lapieite (CuNiSbS3)
functional: HSE06+SOC
undoped carriers of each sign (900 K): 8.1e+16 per cm³

trigonal Nb3TeCl7 (P-3m1)
functional: HSE06+SOC
remark: The electrons are so heavy that they may hop rather than move in bands, which the calculation assumes
undoped Seebeck coefficient (900 K): -322 μV/K